Computed values

## CuKTe in P6_3/mmc
r2SCAN+rVV10 results
elastic constant C11: 95.9 GPa
elastic constant C12: 34.5 GPa
elastic constant C13: 13.7 GPa
elastic constant C33: 38.4 GPa
elastic constant C44: 16.7 GPa

## Ce2O4PuSe in P4/mmm
r2SCAN+U results
in-plane (ab) electron effective mass: 17 m_0
electron effective mass along c: 11 m_0

## CaO4V2 in C222_1
r2SCAN+U shifted to the HSE06 gap results
n_a(589 nm): 2.23
refractive index at 589 nm for light polarized along b: 2.22
RI at 589 nm (along c): 2.69

## NdTe2 in P4/nmm
r2SCAN+rVV10 results
ε″ (interband, 3 eV): 9.4
ε″ (interband, 5 eV): 12

## Au3Cd5 in I4/mcm
DFT (r2SCAN) results
average interband ε₂ between 800 and 2500 nm: 77

## Al2La in Imma
DFT (r2SCAN) results
N_5d(E_F) of La in states/(eV·La atom): 1.10
N_4f(E_F) of La in states/(eV·La atom): 0.081
N_3p(E_F) of Al in states/(eV·Al atom): 0.31

## BaLaIn2 in P4/mmm
DFT (r2SCAN) results
magnitude of C_Q(La): 48.4 MHz
maximum lanthanum nuclear quadrupole resonance (NQR) frequency: 10.4 MHz
V_zz(In): 2.25 ×10²¹ V/m²
electric field gradient asymmetry η at the indium nucleus: 0.00
magnitude of C_Q(In): 41.9 MHz
maximum indium nuclear quadrupole resonance (NQR) frequency: 6.99 MHz

## orthorhombic Cr2Mo3O12 in Pbcn
r2SCAN+U results
Pugh's ductility index (B/G): 1.25
longitudinal sound velocity v_L: 4.97 km/s
transverse sound velocity: 3.10 km/s
average elastic wave velocity v_m: 3.41 km/s
T_D: 403 K
theoretical minimum κ_L: 0.98 W m⁻¹ K⁻¹

## AgH6KPt in P312
hybrid DFT (HSE06) results
calculated band-gap energy: 3.0 eV

## Ca2FeIrO6 in P21/c
r2SCAN+U results
V_zz(Ca): -2.31 ×10²¹ V/m²
electric field gradient asymmetry η at the calcium nucleus: 0.11
magnitude of C_Q(Ca): 2.28 MHz
maximum calcium nuclear quadrupole resonance (NQR) frequency: 0.488 MHz
V_zz(Fe): 3.48 ×10²¹ V/m²
electric field gradient asymmetry η at the iron nucleus: 0.44

## GeP4Rb2Zn3 in C222
DFT (r2SCAN) results
calculated minimum direct energy gap: 0.31 eV

## RbSrNbS4 in P21/m
r2SCAN+rVV10 results
remark: elastically unstable
elastic constant C11: 45.3 GPa
elastic constant C12: 10.4 GPa
elastic constant C13: 15.2 GPa
elastic constant C22: 40.4 GPa
elastic constant C23: 8.3 GPa
elastic constant C33: 36.1 GPa

## Ga2Ir2MgSc in P-3m1
DFT (r2SCAN) results
ε_1 at 633 nm: -4.1
Im(ε) at 633 nm: 24

## H6LiN3Na2 in P4_2/m
DFT (r2SCAN) results
bulk modulus: 28 GPa

## HfZr2Zn2 in P4/mbm
DFT (r2SCAN) results
cohesive energy with SOC: 4.21 eV atom⁻¹

## ZrTiPdAg in P4mm
DFT (r2SCAN) results
Zr 4d orbital occupancy per atom: 3.1
centre of gravity of the occupied Zr 4d states with respect to the Fermi energy: -1.76 eV
Ti 3d orbital occupancy per atom: 2.8
centre of gravity of the occupied Ti 3d states with respect to the Fermi energy: -1.13 eV
Pd 4d orbital occupancy per atom: 9.3
centre of gravity of the occupied Pd 4d states with respect to the Fermi energy: -3.24 eV